DFT results

Crystal	Space group	Case	Functional	Remark	Result
ScZn2Te3H	P-6m2, #187	(11-20) facet, 3.9 Å thick film	DFT (r2SCAN)	-	electron affinity 4.74 eV
ZrPtSb2Br2	Pm	-	PET-OMAD-S (machine-learned potential)	doubtful: it includes the strain energy of another functional's geometry	formation energy -0.57 eV/atom
In2AlSb3	P3m1, #156	(11-20) facet, 6.8 Å thick film	PBE0@PBE	-	calculated smallest direct gap 1.640 eV
SnSi3Ge4	Amm2, #38	neutral vacancy on the germanium sublattice (next to 4 Si), (001) biaxial strain ε = -2%, 32-atom cell, relative to the pure elements	MACE-MPA-0 (machine-learned potential)	-	formation energy 2.53 eV
Fe2Co3NiO8	R-3m, #166	-	DFT (PBEsol)	doubtful	magnetic moment 0.50 μB/atom
In	Fm-3m	(001) surface, 9.6 Å film	DFT (PBE)	-	mean distance to the nearest neighbour 3.367 Å; distance between the film's outermost nuclei 7.181 Å
PbGeBr2I2	P2/m	sheet, 3 layers	HSE03	-	electron affinity 4.16 eV
LaOBiTe2	P4/nmm, #129	-	DFT (r2SCAN)	-	formation energy -1.72 eV/atom